Task: estimate the PBEsol ΔSCF on r²SCAN+rVV10 geometries result for a surface Ru atom (bonded to 9 Ru, and to F of the adsorbate; 1.2 Å below the adsorbate-free surface's top heavy atom) beside intact adsorbed CF2 on Ru(0001), with a quarter layer of O in hcp hollows (2×2) (coverage 0.99 per nm²) (remark: its lab check passed, but had no case like this; at best metastable, as a reacted form is lower).
Answer: binding energy of the Ru 3d5/2 photoemission line (zero at the Fermi level, calibrated using one measured line) 279.61 eV and Ru 3d5/2 chemical shift referenced to the substrate's own Ru 3d5/2 line -0.38 eV